First-principles data

[LDA] MgHg2Zn2Te5 (No. 160): reciprocal of the direction-averaged inverse hole effective mass = 0.119 mₑ
[PBEsol] Li3AgBr2 (I4/mmm): reciprocal of the direction-averaged inverse hole effective mass = 0.061 mₑ, G_H = 14.69 GPa, VRH-averaged elastic modulus E = 37.13 GPa, c11 = 47.66 GPa, c12 = 22.84 GPa
[r²SCAN] BiInF4 (No. 15): reciprocal of the direction-averaged inverse hole effective mass = 1.024 mₑ
[LDA] PbCd3Se4 (Cm): reciprocal of the direction-averaged inverse hole effective mass = 0.551 mₑ
[PBEsol] BaSrS2O8 (No. 164) (remark: doubtful): reciprocal of the direction-averaged inverse hole effective mass = 2.706 mₑ
[PBEsol] MgHgZnS3 (No. 156): reciprocal of the direction-averaged inverse hole effective mass = 0.346 mₑ, G_H = 20.04 GPa, VRH-averaged elastic modulus E = 54.42 GPa, c11 = 95.36 GPa, c12 = 50.18 GPa
[LDA] InGaY2N4 (No. 160): reciprocal of the direction-averaged inverse hole effective mass = 0.424 mₑ
[PBEsol] Na5H4F (No. 166): reciprocal of the direction-averaged inverse hole effective mass = 2.114 mₑ, G_H = 22.06 GPa, VRH-averaged elastic modulus E = 52.30 GPa, c11 = 58.16 GPa, c12 = 12.77 GPa
[r²SCAN] Ca2Cu4Se3S (Cm): reciprocal of the direction-averaged inverse hole effective mass = 0.366 mₑ, frequency of the highest optical mode at Γ in the computed cell = 270.7 cm-1, formation energy referenced to the P-3m1 phases of CaCu2S2 and CaCu2Se2 = 4.136 meV atom⁻¹
[r²SCAN] CaZnO2 (No. 166): reciprocal of the direction-averaged inverse hole effective mass = 1.303 mₑ
[AM05] HgIn2Te2Se2 (P2): reciprocal of the direction-averaged inverse hole effective mass = 0.151 mₑ, formation energy referenced to the P-42m phases of HgIn2Se4 and HgIn2Te4 = 4.878 meV atom⁻¹
[rVV10] SrPbZn2O2S2 (No. 156) (remark: doubtful): reciprocal of the direction-averaged inverse hole effective mass = 0.573 mₑ